Calculated properties

At the DFT (PBE) level, ordered Ba0.5Sr0.5Tl3 (#123) shows a calculated band gap of 0.00 eV. At the DD-r2SCANH with spin-orbit coupling level, Rb2NiS2 (Immm) shows a calculated band gap of 3.11 eV. At the HSE06 hybrid DFT level, sodium fluoborate (#88) shows a calculated band gap of 10.51 eV. According to HSE06 hybrid DFT, NaTmTi2O6 (#31) (remark: 4f levels left out) has a calculated band gap of 4.11 eV.